DFT results

compound; symmetry; system; method; result
Sc3S2; R-3m, rhombohedral; (11-20) face, 3.6 Å film; r²SCAN; work function φ 3.10 eV
KLi2Sb; Pmmn, orthorhombic; (010) face, 14.0 Å film; HSE; calculated Eg (direct) 1.541 eV